- trigonal Mg2Ir3Sb [P-3m1]: HSE06 hybrid DFT lowest optical phonon frequency at Γ (imaginary shown as negative) 112.7 cm⁻¹
- tetragonal SnPbGe2 [P-4m2]: DFT (PBEsol) density 6.509 g/cm^3, nearest-neighbor distance averaged over all atoms 2.679 Å, length of lattice vector a 4.396 Å, lattice constant c 6.220 Å, mean Pb-site bond distance (CN = 4) 2.720 Å
- orthorhombic AuAlSSe [I212121]: HSE06 hybrid DFT (remark: doubtful) reciprocal of the direction-averaged inverse hole effective mass 0.632 m_e
- trigonal HgPbSe [P3m1], with the lattice vectors of HgSnSe: DFT (PBEsol) (remark: doubtful: differences from other cells or methods may come from unequal k-meshes, smearings or other settings; without LO-TO splitting) highest optical phonon frequency at Γ 114 cm⁻¹